## aqueous cleavage of the Si-C bond of Si(OH)F2-CH2SiH3 (a cluster model of SiC or SiCO) by F⁻ with NH4⁺, associative mechanism, 3 additional explicit waters, preformed etchant complex at 1 mol/L
ωB97M-V/SMD//B3LYP-D4 results
remark: this method missed its lab check
Gibbs energy of the reactant complex relative to the separated reactants (25 °C): 15.2 kJ/mol
Gibbs energy of the first transition state relative to the separated reactants (Si-F forms, 25 °C): 18.8 kJ/mol
Gibbs energy of the intermediate relative to the separated reactants (adduct, 25 °C): 5.0 kJ/mol
Gibbs energy of the second transition state relative to the separated reactants (Si-O forms, Si-C breaks and H transfer, 25 °C): 135.7 kJ/mol
Gibbs energy of the product complex relative to the separated reactants (25 °C): -92.3 kJ/mol

## breaking of the Si-N bond by HF2⁻(aq) in SiN_x modeled as the cluster Si(OH)3-NHSiH3, microsolvated by 2 extra waters, 1 mol/L etchant, associative route
LC-ωPBE-D3(BJ)/SMD//B3LYP-D4 results
remark: this method missed its lab check
Gibbs energy of the reactant complex relative to the separated reactants (25 °C): 9.1 kJ/mol
Gibbs energy of the first transition state relative to the separated reactants (Si-F forms, 25 °C): 48.6 kJ/mol
Gibbs energy of the first intermediate relative to the separated reactants (adduct, 25 °C): 28.5 kJ/mol
Gibbs energy of the second transition state relative to the separated reactants (2 H transfers, 25 °C): 52.6 kJ/mol
Gibbs energy of the second intermediate relative to the separated reactants (adduct, 25 °C): 9.5 kJ/mol
Gibbs energy of the third transition state relative to the separated reactants (Si-N breaks, 25 °C): 18.3 kJ/mol

## aqueous cleavage of the Sn-O bond of Sn(OH)3-OSn(OH)2CH3 (a cluster model of a tin-oxo resist) by OH⁻, explicit solvation by 3 extra waters, 1 molar etchant, hydrolytic mechanism
ωB97M-V/C-PCM//B3LYP-D4 results
remark: this method missed its lab check; includes the metal's uptake of water; the metal may hold too few waters; forms with a further bridge, which can be much lower, were left out
Gibbs energy of the reactant complex relative to the separated reactants (25 °C): -116.5 kJ/mol
Gibbs energy of the transition state relative to the separated reactants (Sn-O breaks, 25 °C): -77.4 kJ/mol
Gibbs energy of the product complex relative to the separated reactants (25 °C): -94.1 kJ/mol

## aqueous Ge-Si scission with NH2O⁻ as the etching species (GeH3-SiH3 cluster for SiGe), extra explicit H2O: 3, etchant: 1 mol/L, pathway: direct, no adduct
r2SCAN-D4/SMD//B3LYP-D4 results
remark: this method missed its lab check
Gibbs energy of the reactant complex relative to the separated reactants (25 °C): 28.1 kJ/mol
Gibbs energy of the intermediate relative to the separated reactants (with the bond broken and a new group on the center, 25 °C): 105.9 kJ/mol
Gibbs energy of the second transition state relative to the separated reactants (H transfer, 25 °C): 116.9 kJ/mol
Gibbs energy of the product complex relative to the separated reactants (25 °C): 26.4 kJ/mol

## aqueous-phase scission of the tantalum–oxygen bond in TaO(OH)2-OTaO(OH)2 (a molecular model for Ta2O5) by the F⁻ ion, explicit solvation by 2 further H2O, 1 mol dm⁻³ etchant, mechanism in which the metal first coordinates the new ligand
ωB97M-V/SMD//B3LYP-D4 results
remark: this method missed its lab check; includes the metal's uptake of water; the metal may hold too few waters; forms with a further bridge, which can be much lower, were left out
Gibbs energy of the reactant complex relative to the separated reactants (25 °C): -52.5 kJ/mol
Gibbs energy of the first transition state relative to the separated reactants (Ta-F forms, 25 °C): -41.2 kJ/mol
Gibbs energy of the intermediate relative to the separated reactants (with the bond whole and a new group other than water on the metal, 25 °C): -96.1 kJ/mol
Gibbs energy of the product complex relative to the separated reactants (25 °C): -52.8 kJ/mol

## reaction in water in which HF, acting with HCl, cleaves the Si–N bond of a Si(CH3)3-NHSiH3 cluster used to model SiCN, with 3 extra waters treated explicitly, 1 mol L⁻¹ preassembled etchant, direct pathway involving no adduct
r2SCAN-D4/SMD//B3LYP-D4 results
remark: this method missed its lab check
Gibbs energy of the reactant complex relative to the separated reactants (25 °C): -12.8 kJ/mol
Gibbs energy of the transition state relative to the separated reactants (Si-F forms, Si-N breaks and 2 H transfers, 25 °C): 25.9 kJ/mol
Gibbs energy of the product complex relative to the separated reactants (25 °C): -57.1 kJ/mol

## breaking by water, helped by H3PO4, of the Si-Si bond of an edge Si(OH)F-Si on a ten-atom silicon cage capped with H (a (100)-face cluster model of silicon), in aqueous solution, microsolvated by 3 extra waters, 1 mol/L etchant, associative route
ωB97M-V/C-PCM//B3LYP-D4 results
remark: this method missed its lab check
Gibbs energy of the reactant complex relative to the separated reactants (25 °C): 15.7 kJ/mol
Gibbs energy of the first intermediate relative to the separated reactants (adduct, 25 °C): 102.0 kJ/mol
Gibbs energy of the second transition state relative to the separated reactants (Si-Si breaks, 25 °C): 92.8 kJ/mol
Gibbs energy of the second intermediate relative to the separated reactants (with the bond broken and a new group on the center, 25 °C): 77.2 kJ/mol
Gibbs energy of the third transition state relative to the separated reactants (H transfer, 25 °C): 89.2 kJ/mol
Gibbs energy of the product complex relative to the separated reactants (25 °C): -61.5 kJ/mol

## Si(OH)F2-OSi(OH)3 + 2 HF reaction (aqueous, Si-O cleavage, SiO2 cluster model), associative mechanism, 3 additional explicit waters, preformed etchant complex at 1 mol/L
ωB97M-V/C-PCM//B3LYP-D4 results
remark: this method missed its lab check
Gibbs energy of the reactant complex relative to the separated reactants (25 °C): 20.9 kJ/mol
Gibbs energy of the first transition state relative to the separated reactants (Si-F forms, 25 °C): 41.4 kJ/mol
Gibbs energy of the first intermediate relative to the separated reactants (adduct, 25 °C): 18.4 kJ/mol
Gibbs energy of the second transition state relative to the separated reactants (3 H transfers, 25 °C): 23.3 kJ/mol
Gibbs energy of the second intermediate relative to the separated reactants (adduct, 25 °C): 13.8 kJ/mol
Gibbs energy of the third transition state relative to the separated reactants (Si-F forms and H transfer, 25 °C): 35.0 kJ/mol

## the aqueous cleavage of the Si-Sb bond of SiF3-SbH2 (a cluster model of antimony-doped silicon) by F⁻, 3 further explicit waters, etchant at 1 mol/L, associative path
ωB97M-V/SMD//B3LYP-D4 results
remark: this method missed its lab check
Gibbs energy of the reactant complex relative to the separated reactants (25 °C): 33.7 kJ/mol
Gibbs energy of the first intermediate relative to the separated reactants (adduct, 25 °C): -16.7 kJ/mol
Gibbs energy of the second transition state relative to the separated reactants (Si-O forms, 25 °C): 2.8 kJ/mol
Gibbs energy of the second intermediate relative to the separated reactants (adduct, 25 °C): -6.3 kJ/mol
Gibbs energy of the third transition state relative to the separated reactants (Si-Sb breaks, 25 °C): 13.0 kJ/mol
Gibbs energy of the third intermediate relative to the separated reactants (with the bond broken and a new group on the center, 25 °C): -5.1 kJ/mol

## OH⁻-mediated scission of the Si-O bond in SiH3-OH, in water, microsolvated by 3 extra waters, 1 mol/L etchant, associative route
ωB97M-V/C-PCM//B3LYP-D4 results
remark: this method missed its lab check
Gibbs energy of the reactant complex relative to the separated reactants (25 °C): -15.5 kJ/mol
Gibbs energy of the first transition state relative to the separated reactants (Si-O forms, 25 °C): 33.5 kJ/mol
Gibbs energy of the intermediate relative to the separated reactants (adduct, 25 °C): 4.7 kJ/mol
Gibbs energy of the second transition state relative to the separated reactants (Si-O breaks, 25 °C): 36.2 kJ/mol
Gibbs energy of the product complex relative to the separated reactants (25 °C): -17.5 kJ/mol

## the aqueous cleavage of the In-N bond of InCl2(H2O)-NHIn(OH)2(H2O) (a cluster model of InN) by HF with H3O⁺, 3 further explicit waters, etchant at 1 mol/L, its parts already together, a path on which the metal first binds the new group
ωB97M-V/SMD//B3LYP-D4 results
remark: this method missed its lab check; includes the metal's uptake of water; the metal may hold too few waters; forms with a further bridge, which can be much lower, were left out
Gibbs energy of the reactant complex relative to the separated reactants (25 °C): -100.9 kJ/mol
Gibbs energy of the first transition state relative to the separated reactants (In-F forms, 25 °C): -87.7 kJ/mol
Gibbs energy of the intermediate relative to the separated reactants (with the bond whole and a new group other than water on the metal, 25 °C): -107.1 kJ/mol
Gibbs energy of the second transition state relative to the separated reactants (In-N breaks and H transfer, 25 °C): -43.5 kJ/mol

## Si–N bond cleavage in the silicon nitride cluster model Si(NH2)F2-N(SiH3)2 by F⁻ with NH4⁺ in aqueous solution, associative mechanism, 3 additional explicit waters, preformed etchant complex at 1 mol/L
PBE0-D3(BJ)/SMD//B3LYP-D4 results
remark: this method missed its lab check
Gibbs energy of the reactant complex relative to the separated reactants (25 °C): 23.0 kJ/mol
Gibbs energy of the first intermediate relative to the separated reactants (adduct, 25 °C): -6.9 kJ/mol
Gibbs energy of the second transition state relative to the separated reactants (H transfer, 25 °C): -0.2 kJ/mol
Gibbs energy of the second intermediate relative to the separated reactants (adduct, 25 °C): -4.6 kJ/mol
Gibbs energy of the third transition state relative to the separated reactants (Si-O forms and H transfer, 25 °C): 16.8 kJ/mol
Gibbs energy of the third intermediate relative to the separated reactants (adduct, 25 °C): -36.7 kJ/mol